Formula	Symmetry	Theory	Result
LiZn2GaSe4	#121	hybrid DFT (HSE06)	computed least direct gap 2.81 eV
Zn2GaO2N	P63mc	hybrid DFT (HSE06)	computed least direct gap 2.48 eV; computed band gap with spin-orbit coupling 2.47 eV
MgZrN2	#166	hybrid DFT (HSE06)	computed least direct gap 3.18 eV
Cu2BeSnS4	#82	hybrid DFT (HSE06)	computed least direct gap 1.77 eV; computed band gap with spin-orbit coupling 1.77 eV
SrAu2S2	#141	hybrid DFT (HSE06)	computed least direct gap 2.57 eV
SnIrSe	#14	hybrid DFT (HSE06)	computed least direct gap 1.39 eV; computed band gap with spin-orbit coupling 0.93 eV
Ni3O4	Cmmm	r2SCAN+U	computed least direct gap 1.43 eV
CaMgTi2O6	R3	hybrid DFT (HSE06)	computed least direct gap 5.28 eV
alpha-germanium	-	r2SCAN+rVV10	computed least direct gap 0.47 eV
clinopyroxene CaMnSi2O6	-	hybrid DFT (HSE06)	computed least direct gap 4.85 eV
BiInO4	#65	HSEsol	computed least direct gap 1.06 eV; density 8.32 g/cm³; energy above competing phases 36 meV/atom
Ag2HgSnSeS3	#8	r2SCAN+rVV10	computed least direct gap 0.19 eV
ZnSn(BO3)2	#148	hybrid DFT (HSE06)	computed least direct gap 5.53 eV
NaBaScSi2O7	#11	hybrid DFT (HSE06)	computed least direct gap 6.44 eV
RbAlI3	P21/c	hybrid DFT (HSE06)	computed least direct gap 4.03 eV; computed band gap with spin-orbit coupling 3.79 eV
Pb3O5	#64	hybrid DFT (HSE06)	computed least direct gap 1.93 eV